the PbMgAl$_2$Mo$_3$O$_{11}$ (11$\bar{2}$0) surface (P6$_3$mc, no. 186) was studied in DFT-r2SCAN, where its surface energy per unit area equals 1.59 J/m^2.
the MgAgIn (311) surface (F$\bar{4}$3m, no. 216) was studied in DFT-r2SCAN, where its surface energy per unit area equals 0.74 J/m^2.
Within r2SCAN+rVV10, the Tl$_6$HgMoP$_8$O$_{16}$F$_{16}$ (20$\bar{1}$) surface (C2/m, no. 12) (remark: perhaps lowered by a distortion) is found to have a surface energy per unit area of 0.33 J/m^2.
The (10-11) surface of Sr3Ca2Pb3 (P63/mcm) was studied in DFT-r2SCAN, where its surface energy per unit area equals 0.58 J/m^2.
The (120) surface of Sc5Pd4Pt5ZnSn4 (I-4) was studied in DFT (LDA), where its surface energy per unit area equals 1.41 J/m^2.
the KBa$_3$Zn$_3$Al$_2$Si$_{18}$ (201) surface (P23, no. 195) was studied in DFT-r2SCAN, where its surface energy per unit area equals 0.90 J/m^2.
The (11-21) surface of Li2Rh3Sn (P-3m1) was studied in r2SCAN+rVV10, where its surface energy per unit area equals 1.77 J/m^2.
Within DFT-r2SCAN, the Ag1 Al2 Li1 O8 Zn4(320) surface (#6) is found to have a surface energy per unit area of 0.98 J/m^2.
the Ag$_2$CdSn$_3$Se$_2$S$_6$ (0001) surface (R$\bar{3}$m, no. 166) was studied in r2SCAN+rVV10, where its surface energy per unit area equals 0.51 J/m^2.
Within DFT-r2SCAN, the Ti$_2$Au$_2$C (0001) surface (R$\bar{3}$m, no. 166) is found to have a surface energy per unit area of 0.84 J/m^2.
The (21-34) surface of NaBiS2 (R-3m) was studied in DFT-r2SCAN, where its surface energy per unit area equals 0.38 J/m^2.
Within DFT-r2SCAN, the AlBF$_6$ (110) surface (Fm$\bar{3}$m, no. 225) (remark: perhaps lowered by a distortion) is found to have a surface energy per unit area of 0.40 J/m^2.
the CuBe$_3$ (20$\bar{2}$1) surface (P6$_3$/mmc, no. 194) was studied in DFT-r2SCAN, where its surface energy per unit area equals 2.01 J/m^2.
the Ca$_2$ScGaO$_5$ (001) surface (Pnma, no. 62) was studied in DFT-r2SCAN, where its surface energy per unit area equals 1.25 J/m^2.
Within r2SCAN+rVV10, the B2 MgRh (310) surface is found to have a surface energy per unit area of 2.07 J/m^2.
Within DFT-r2SCAN, the AgSc$_{31}$Se$_{32}$S$_{16}$ (010) surface (P$\bar{1}$, no. 2) is found to have a surface energy per unit area of 0.48 J/m^2.